Task: estimate the rev-vdW-DF2 result for N-terminated ε-TaN(10$\bar{1}$1) with one Ta atom 0.6 Å below the surface replaced by C (C relaxes off the site).
Answer: shortest C–Ta distance 2.21 Å